## CH3NH2* dissociation into CH3* and NH2* on the Ni/Si-terminated NiSi(111) surface
rev-vdW-DF2 results
remark: not checked against measurements
surface reaction energy ΔE, each adsorbate in its own cell: -1.07 eV

## gaseous CHCl⁺, doublet, cation of: chloromethylene
ωB97X-D3(BJ) results
zero point energy (ZPE): 0.321 eV